Formula & Space group & Case & Functional & Remark & Energy of formation [eV] \\
\hline
tetragonal Ba-Ca-Pd compound BaCa$_3$Pd & I4mm & neutral Ca-on-Ba antisite defect, 25-atom supercell, elemental reference states & optB86b-vdW & doubtful: it includes the strain energy of another functional's geometry & 0.07 \\
Ba2Mg2Ga & C2/c & neutral Ga interstitial, 40-atom cell, from the pure elements & r2SCAN meta-GGA & - & 0.20 \\
orthorhombic In$_3$GaAs$_3$Sb & Pmm2 & neutral As-on-Sb antisite defect, 32-atom supercell, elemental reference states & r2SCAN meta-GGA & - & -0.45 \\
monoclinic Ba-Sr-Mg compound BaSr$_2$Mg & C2/m & neutral Sr-on-Ba antisite defect, 32-atom supercell, elemental reference states & PET-OMat-S (machine-learned potential) & - & 0.01 \\
trigonal In$_2$Ga$_5$AlP$_8$ (indium gallium aluminum phosphide) & P3m1 & neutral In vacancy (site 1 of 2), 48-atom supercell, elemental reference states & DFT (PBEsol) & - & 2.96 \\
rhombohedral In$_3$Ga$_4$PAs$_6$ & R3m & neutral As vacancy (site 6 of 6), 42-atom supercell, elemental reference states & HSE06 hybrid DFT & doubtful: it includes the strain energy of another functional's geometry & 2.72 \\
hexagonal TbCuSi (terbium copper silicide) & P6$_3$/mmc & neutral Si-on-Cu antisite defect, 24-atom supercell, elemental reference states & DFT (PBEsol) & - & -0.41 \\
tetragonal Ti-Ni-Zn compound Ti$_2$NiZn$_5$ & I4/mmm & neutral Ti-on-Zn antisite defect (next to 4 Ni and 8 Zn), 32-atom supercell, elemental reference states & HSE06 hybrid DFT & doubtful: it includes the strain energy of another functional's geometry & 0.20 \\
Ga5AlSb6 & Pm & neutral Al interstitial, 24-atom cell, from the pure elements & PET-MAD-S 1.6 (machine-learned potential) & - & 1.67 \\
cubic Ta-Rh-Cu-Ga compound TaRhCuGa & F$\bar{4}$3m & neutral Ta-on-Ga antisite defect, 32-atom supercell, elemental reference states & r2SCAN meta-GGA & - & 2.08 \\
Ag2Zn3Al2 & C2/m & neutral Zn-on-Ag antisite, 28-atom cell, from the pure elements & DFT (PBEsol) & - & 0.21 \\
monoclinic WGeAs & C2/m & neutral Ge vacancy, 36-atom supercell, elemental reference states & DFT (PBEsol) & doubtful & 3.40 \\
cubic Mg-Zr-Pd-Cu compound MgZrPdCu & F$\bar{4}$3m & neutral Zr vacancy, 32-atom supercell, elemental reference states & PET-OMAD-S (machine-learned potential) & - & 2.82 \\
Al6AsSb5 & Cm & neutral As-on-Al antisite (site 5 of 6), 48-atom cell, from the pure elements & r²SCAN+D4 & - & 1.76 \\
Zr2TiMoC4 & R3m & neutral Mo-on-Ti antisite, 32-atom cell, from the pure elements & DFT (PBEsol) & - & 1.62 \\
Ti5V3C4 & Cm & neutral C vacancy (site 4 of 4), 36-atom cell, from the pure elements & r2SCAN meta-GGA & - & 2.84 \\
InGa5Al2P8 & Pm & neutral In-on-P antisite (site 6 of 8), 32-atom cell, from the pure elements & DFT-LDA & doubtful: it includes the strain energy of another functional's geometry & 3.06 \\
tetragonal CaNiSb$_2$ (calcium nickel antimonide) & P4/nmm & neutral Ca vacancy, 32-atom supercell, elemental reference states & MACE-MPA-0 (machine-learned potential) & - & 3.00 \\
alpha-CaB$_2$H$_8$ & Fddd & neutral Li interstitial, 44-atom supercell, elemental reference states & r2SCAN meta-GGA & - & 0.88 \\
ScZnCrO4 & Imma & neutral Cr-on-Sc antisite, 28-atom cell, from the pure elements & r2SCAN meta-GGA & - & 3.22 \\
monoclinic Hf$_3$Zr$_4$TiN$_8$ (hafnium zirconium titanium nitride) & Cm & neutral Hf vacancy (site 3 of 3), 48-atom supercell, elemental reference states & WC & doubtful: it includes the strain energy of another functional's geometry & 2.99 \\
triclinic GaAl$_7$P$_4$As$_4$ & P1 & neutral Al vacancy (site 6 of 7), 32-atom supercell, elemental reference states & HSE06 hybrid DFT & doubtful: it includes the strain energy of another functional's geometry & 4.93 \\
Ga4B3P7 & Cm & neutral P vacancy (site 5 of 7), 42-atom cell, from the pure elements & PET-OMat-S (machine-learned potential) & - & 2.54 \\
Ca2IrRh3 & R-3m & neutral Rh-on-Ir antisite, 24-atom cell, from the pure elements & DFT (PBEsol) & - & 0.07 \\
rhombohedral Hg$_2$Zn$_3$S$_3$Se$_2$ & R3m & neutral Zn self-interstitial, 40-atom supercell, elemental reference states & HSE06 hybrid DFT & doubtful: it includes the strain energy of another functional's geometry & 2.52 \\
cubic MgCu$_6$O$_8$ (magnesium copper oxide) & Fm$\bar{3}$m & neutral Mg-on-Cu antisite defect, 30-atom supercell, elemental reference states & r2SCAN meta-GGA & - & -3.21 \\
trigonal HfSn$_4$S$_6$Se$_4$ & P3m1 & neutral Se vacancy (site 3 of 4), 45-atom supercell, elemental reference states & r²SCAN+rVV10 & doubtful: it includes the strain energy of another functional's geometry & 1.63 \\
Nb5SnGe2 & Fmmm & neutral Ge vacancy (site 1 of 2), 32-atom cell, from the pure elements & DFT (PBEsol) & - & 3.10 \\
trigonal ordered In$_{0.875}$Ga$_{0.125}$Se & P3m1 & neutral Ga self-interstitial, 48-atom supercell, elemental reference states & DFT-LDA & doubtful: it includes the strain energy of another functional's geometry & 0.91 \\
trigonal Ba-Ca-Zn-Sn compound BaCaZn$_2$Sn$_2$ & P$\bar{3}$m1 & neutral Sn-on-Zn antisite defect, 24-atom supercell, elemental reference states & PET-OMAD-S (machine-learned potential) & - & 0.32 \\
orthorhombic ordered Si$_{0.5}$Ge$_{0.5}$ & Pmm2 & neutral Si vacancy (site 1 of 5), supercell size: 64 atoms, chemical potential limit: Ge-rich & DFT (PBEsol) & doubtful: a label or description may not fit the structure that was computed & 2.75 \\
orthorhombic CaPbHf$_2$O$_6$ (calcium lead hafnium oxide) & Imm2 & neutral O vacancy (site 1 of 3), 40-atom supercell, elemental reference states & DFT (PBEsol) & - & 5.99 \\